Computed values

According to DFT (r2SCAN), DyPtGe (Pnma) (remark: 4f levels left out) has a calculated band gap of 0.0 eV. At the RPBE against the same mixture level, ScZrPt2 (Fm-3m) (compare: mixture) shows a RPBE formation energy with respect to the mixture of competing phases of 94 meV atom⁻¹. According to r2SCAN+rVV10, KHf2(AsO4)3 (R-3c) has a magnetization M of 0.0 μ_B/atom. At the DFT (r2SCAN) level, cubic NaGdNiH₆ (F-43m) shows an average volume per atom of 9 Å3/atom.